Formula & System & Functional & Remark & Result \\
\hline
O-covered TiN(111) (1 ML O in the sites the next N layer would occupy), 1/3 of the O carrying H & tetrakis(tert-butoxo)hafnium adsorbed, 1.62 nm² cell, gas at 10 Pa & transition-state theory on r²SCAN+rVV10 & not checked against measurements; a lower, reacted state exists & log10 of the fractional coverage of physisorbed or chemisorbed intact molecules in equilibrium with the gas at 250 °C, not counting reactions -6.1 \\
clean (101̄0) facet of Ru & MoF6 adsorbed, 0.92 nm² cell & r²SCAN+rVV10 & r2SCAN+rVV10's magnetism here may be an artefact & Δμ per cell on adsorption (positive for positive end outward) -0.74 e Å; adsorbate-induced work function shift 1.47 eV; adsorption-energy ZPE correction 0.01 eV; entropy change upon adsorption within the harmonic approximation, T = 250 °C, p = 1 bar -184 J/(mol K) \\